When interstitial H near the Al2O3/In-terminated InAs(001) interface (2.0 Å into the InAs from interface 2, the lower cation-terminated (001) face of InAs against Al2O3, bonded to 1 As at charge +1, bonded to 1 In at charge -1) is calculated with DFT (r2SCAN) (remark: one site in one model; shallow levels aren't counted; includes a wider rearrangement of the stack), the stable charge across the gap of InAs is 1 e.